Calculated properties

According to GGA-PBEsol, Al2B3N5 in Imm2 has a lattice constant a of 2.752 Å, a lattice constant b of 13.71 Å, a lattice constant c of 4.009 Å, a density of 3.436 g/cm³, a mean distance to the nearest neighbour of 1.637 Å and a mean distance from Al to its 4 nearest neighbours of 1.845 Å. According to GGA-PBE, I substituting for Se (6-fold site) in a sheet of Bi2Sb2As2Se2Te7 (1 in 4) has a lattice constant a of 4.276 Å, a lattice constant b of 11.33 Å, a height between the outermost atoms of 7.505 Å, a mean distance from the doped site to its 6 nearest neighbours of 3.325 Å and a change in area per atom of 2.791 %. At the GGA-PBEsol level, TaWGeSi3 in Amm2 shows a lattice constant a of 4.610 Å, a lattice constant b of 4.614 Å, a lattice constant c of 8.056 Å, a density of 10.11 g/cm³, a mean distance to the nearest neighbour of 2.656 Å and a shortest distance between two atoms of 2.648 Å. According to GGA-PBE, indium gallium aluminum nitride (In2GaAl3N6) in P3m1 has a lattice constant a of 3.274 Å and a lattice constant c of 16.23 Å. According to GGA-PBEsol, Mn on the Cr site (Mn_Cr) in MnP-type CrP in Pnma (site fraction 1/16) has a lattice constant a of 5.279 Å, a lattice constant b of 3.011 Å, a lattice constant c of 5.885 Å, a mean distance from the doped site to its 6 nearest neighbours of 2.309 Å and a change in volume per atom of -0.307 %. According to GGA-PBE, Pt2Ni6GeSi7 in Pm has a lattice constant a of 5.321 Å, a lattice constant b of 3.432 Å, a lattice constant c of 11.59 Å and a β of the conventional cell of 90.28 °. According to GGA-PBEsol, Ga on the Si site (Ga_Si) in hafnium nickel silicide (HfNi2Si2) in I4/mmm (site fraction 1/10) has a lattice constant a of 3.722 Å, a lattice constant c of 9.636 Å, a mean distance from the doped site to its 5 nearest neighbours of 2.320 Å and a change in volume per atom of 0.845 %. At the GGA-PBE level, ruthenium iridium oxide (Ru3IrO8) in C2/m shows a lattice constant a of 9.046 Å, a lattice constant b of 6.288 Å and a lattice constant c of 4.524 Å. According to GGA-PBEsol, Sn on the Ti site (Sn_Ti) in titanium chromium nitride (Ti2CrN3) in P-3m1 (site fraction 1/8) has a lattice constant a of 3.007 Å, a lattice constant c of 7.103 Å, a mean distance from the doped site to its 6 nearest neighbours of 2.146 Å and a change in volume per atom of 3.168 %. According to r2SCAN meta-GGA, Al on the Si site (Al_Si) in Mg2SnSiO6 in R3 (site fraction 1/7) has a lattice constant a of 5.037 Å, a lattice constant c of 13.68 Å, a mean distance from the doped site to its 6 nearest neighbours of 1.921 Å and a change in volume per atom of 0.746 %. At the PBE+D3(BJ) level, P on the S site (P_S) in titanium sulfide (TiS2) in P-3m1 (site fraction 1/18) shows a lattice constant a of 3.358 Å, a lattice constant c of 5.442 Å, a mean distance from the doped site to its 3 nearest neighbours of 2.437 Å and a change in volume per atom of -1.360 %. As measured, Ti3InN (Pm-3m) has a = 4.19 Å (perovskite) and a density of 6.15 g/cm³ (cubic, X-ray density). At the GGA-PBE level, titanium indium nitride (Ti3InN) in Pm-3m shows a lattice constant a of 4.201 Å, a density of 6.102 g/cm³, a mean distance to the nearest neighbour of 2.274 Å and a mean distance from In to its 12 nearest neighbours of 2.970 Å. According to GGA-PBEsol, Ga2AlP2As in P3m1 has a lattice constant a of 3.903 Å and a lattice constant c of 9.567 Å. According to GGA-PBEsol, GeSiO4 in P21/c has a lattice constant a of 5.120 Å, a lattice constant b of 4.322 Å, a lattice constant c of 5.119 Å, a density of 5.287 g/cm³, a mean distance to the nearest neighbour of 1.787 Å and a β of the conventional cell of 114.0 °. According to GGA-PBE, B on the C site (B_C) in Hf2ZrCN in R3m (14.3% B doping) has a lattice constant a of 3.292 Å, a lattice constant c of 23.66 Å, a mean distance from the doped site to its 6 nearest neighbours of 2.336 Å and a change in volume per atom of 0.677 %. Measurements on Ga2O3 (C2/m) find a = 4.982, c = 13.433 Å (298 K, on the paper's own axes) and a density of 5.88 g/cm³ (β, X-ray density). According to r2SCAN meta-GGA, monoclinic Ga2O3 has a lattice constant a of 12.28 Å, a lattice constant b of 3.048 Å, a lattice constant c of 5.828 Å, a density of 5.877 g/cm³, a mean distance to the nearest neighbour of 1.868 Å and a β of the conventional cell of 103.8 °. At the DFT-LDA level, O on the N site (O_N) in HfNbCN in R3m (25% O doping) shows a lattice constant a of 3.155 Å, a lattice constant c of 15.53 Å, a mean distance from the doped site to its 6 nearest neighbours of 2.332 Å and a change in volume per atom of 0.731 %. According to DFT-LDA, alpha-CuV2O6 in P-1 has a lattice constant a of 3.537 Å, a lattice constant b of 4.794 Å, a lattice constant c of 6.245 Å, a density of 4.719 g/cm³, a mean distance to the nearest neighbour of 1.734 Å and a shortest distance between two atoms of 1.661 Å. According to PBE+D3(BJ), I on the Se site (I_Se) in tetradymite-type Sb2SeTe2 (25% I doping) has a lattice constant a of 4.263 Å, a lattice constant c of 29.11 Å, a mean distance from the doped site to its 6 nearest neighbours of 3.206 Å and a change in volume per atom of 2.935 %. According to GGA-PBE, gallium aluminum antimonide (GaAl3Sb4) in P1 has a lattice constant a of 4.408 Å, a lattice constant b of 7.623 Å and a lattice constant c of 7.626 Å. According to GGA-PBEsol, P on the Si site (P_Si) (site 2 of 3) in Si5C in I-4m2 (site fraction 1/45) has a lattice constant a of 3.567 Å, a lattice constant c of 15.35 Å, a mean distance from the doped site to its 4 nearest neighbours of 2.271 Å and a change in volume per atom of -0.350 %. According to PBE+D3(BJ), I on the S site (I_S) (next to 3 Re) in tin rhenium sulfide (SnReS4) in P-6m2 (site fraction 1/16) has a lattice constant a of 3.447 Å, a lattice constant c of 11.80 Å, a mean distance from the doped site to its 3 nearest neighbours of 2.786 Å and a change in volume per atom of 3.138 %. According to PBE+D3(BJ), ZrSSe in P63mc has a lattice constant a of 3.604 Å and a lattice constant c of 12.23 Å. According to GGA-PBEsol, Ga4Al4P3As5 in Pm has a lattice constant a of 6.829 Å, a lattice constant b of 3.939 Å and a lattice constant c of 12.96 Å. According to GGA-PBEsol, SnSi2O6 in C222 has a lattice constant a of 5.216 Å, a lattice constant b of 9.551 Å, a lattice constant c of 5.875 Å, a density of 3.073 g/cm³, a mean distance to the nearest neighbour of 1.654 Å and a mean distance from Sn to its 4 nearest neighbours of 1.928 Å. At the GGA-PBE level, B on the Si site (B_Si) in Hf2SnSiO8 in I-4m2 (site fraction 1/4) shows a lattice constant a of 6.741 Å, a lattice constant c of 6.431 Å, a mean distance from the doped site to its 4 nearest neighbours of 1.497 Å and a change in volume per atom of -0.737 %. At the GGA-PBEsol level, Al on the Sn site (Al_Sn) in magnesium zinc tin oxide (MgZnSnO4) in Imma (site fraction 1/4) shows a lattice constant a of 5.957 Å, a lattice constant b of 6.113 Å, a lattice constant c of 8.714 Å, a mean distance from the doped site to its 6 nearest neighbours of 1.956 Å and a change in volume per atom of -3.427 %. When Nb3Ir (Pm-3n) is measured, a = 5.131 Å (A15, 298 K) and the density is 11.52 g/cm³. According to GGA-PBEsol, A15 Nb3Ir has a lattice constant a of 5.111 Å, a density of 11.71 g/cm³, a mean distance to the nearest neighbour of 2.631 Å and a mean distance from Ir to its 12 nearest neighbours of 2.857 Å. According to GGA-PBE, lanthanum tin sulfide (La2SnS5) in Pbam has a lattice constant a of 7.944 Å, a lattice constant b of 11.36 Å, a lattice constant c of 4.045 Å, a density of 5.064 g/cm³, a mean distance to the nearest neighbour of 2.697 Å and a shortest distance between two atoms of 2.580 Å. At the GGA-PBE level, Mn2SbBi in P-6m2 shows a lattice constant a of 4.192 Å, a lattice constant c of 5.697 Å, a density of 8.437 g/cm³, a mean distance to the nearest neighbour of 2.780 Å and a shortest distance between two atoms of 2.751 Å. According to r2SCAN+D3(BJ), Nb on the Sn site (Nb_Sn) in hafnium tin selenide (HfSnSe4) in P-3m1 (16.7% Nb doping) has a lattice constant a of 3.783 Å, a lattice constant c of 24.80 Å, a mean distance from the doped site to its 6 nearest neighbours of 2.610 Å and a change in volume per atom of -0.429 %. According to rev-vdW-DF2, GeSb2Se4 in R3m has a lattice constant a of 4.022 Å, a lattice constant c of 38.94 Å, a density of 5.773 g/cm³, a mean distance to the nearest neighbour of 2.793 Å and a mean spacing of the layers of 12.98 Å.